Computed values

According to PBEsol, La₄AgAuCu₂Se₈ (P2) has a mean distance from Au to its 3 nearest neighbours of 2.546 Å and a mean distance from Ag to its 3 nearest neighbours of 2.549 Å.